When monoclinic NbBaTl2Br8 (P2/m) is calculated with r2SCAN+rVV10, the Nb-site μ_spin magnitude (incl. SOC) is 0.70 Bohr magnetons.
We ran DFT-r2SCAN on trigonal NpAl2Sr3O9 (P-3m1) and found that its Np-site μ_spin magnitude (incl. SOC) is 0.92 Bohr magnetons.